Simulation summary

At the HSE06 level, the (1 1 0) Pt4Ni surface (I4/m) (film thickness 4.3 Å) shows a DOS near EF (about ±0.2 eV) of 0.501 states/eV per atom, a spin polarization around the Fermi energy of -30.25 % and a maximum local spin moment of 1.519 μ_B. At the PBEsol level, the (1 0 1) Zr5Te4 surface (I4/m) (film thickness 10.8 Å) shows a DOS near EF (about ±0.2 eV) of 0.795 states/eV per atom. At the HSE12s level, the (1 0 0) WCr5 surface (C2/m) (film thickness 8.6 Å) shows a DOS near EF (about ±0.2 eV) of 0.557 states/eV per atom. At the HSE06 level, the (110) surface of Mg2YNi (Cmcm) (11.1 Å film) shows a DOS near EF (about ±0.2 eV) of 0.582 states/eV per atom. At the HSE12 level, the (11-20) Co2Ni7 surface (P-31m) (film thickness 6.4 Å) (remark: doubtful: the run may have ended in a false, metastable or unconverged electronic or spin state) shows a DOS near EF (about ±0.2 eV) of 0.210 states/eV per atom, a spin polarization around the Fermi energy of 19.50 % and a maximum local spin moment of 2.202 μ_B. According to v2-sregTM, the (0 0 1) MnAlSi surface (P4/nmm) (film thickness 11.4 Å) has a DOS near EF (about ±0.2 eV) of 0.372 states/eV per atom, a spin polarization around the Fermi energy of -3.52 % and a maximum local spin moment of 1.857 μ_B. According to r2SCAN, the (0 0 1) NbGa surface (I41/amd) (film thickness 19.7 Å) has a DOS near EF (about ±0.2 eV) of 0.528 states/eV per atom. At the r²SCAN+D3(BJ)-ATM level, Ti2Se3 (R-3c) shows a DOS near EF (about ±0.2 eV) of 0.633 states/eV per atom. At the HSE06 level, Hf4CN3 (P4/mmm) shows a DOS near EF (about ±0.2 eV) of 0.226 states/eV per atom. At the mBEEF level, the (0 0 1) CoNi5 surface (P2/m) (film thickness 18.0 Å) shows a DOS near EF (about ±0.2 eV) of 0.661 states/eV per atom, a spin polarization around the Fermi energy of -54.98 % and a maximum local spin moment of 1.816 μ_B. According to r2SCAN, the (1 1 0) Co2ZnAl3 surface (P4/mmm) (film thickness 6.1 Å) has a DOS near EF (about ±0.2 eV) of 0.325 states/eV per atom and a maximum local spin moment of 1.295 μ_B. According to r2SCAN, a (001) film of ScGe (about 10 Å thick, with Zr for the outermost Sc) has a DOS near EF (about ±0.2 eV) of 0.426 states/eV per atom.